Calculated properties

PBEsol gives RbKS5 in Cm, #8 (on the lattice of RbKSe5) a lowest ω_opt(Γ) (< 0 if imaginary) of 34.94 cm⁻¹.